Computed values

formula & space group & system & method & volume [Å³/atom] \\
\hline
TiNbO4 & Cmmm & -3% biaxial strain in the (100) plane & PBEsol & 10 \\
chalcopyrite copper gallium telluride & I-42d, tetragonal & biaxial ε$_∥$ = +1.6%, (001) plane & PBE & 29 \\